First-principles data

With r²SCAN on r²SCAN+rVV10 geometries, we obtain for a surface Ir atom (bonded to 9 Ir, and to 2 C of the adsorbate; 0.2 Å above the adsorbate-free surface's top heavy atom; one of 2 alike) beside reacted MgCp2 (split into C5H5Mg (on Ir) and C5H5 (on Ir)) on bare Ir(111) (coverage 0.98 per nm²) (remark: other products may be lower) a net Bader charge of the iridium atom in the ground state of 0.05 e and a Bader charge of Ir with the core hole (hole charge included) of -0.11 e.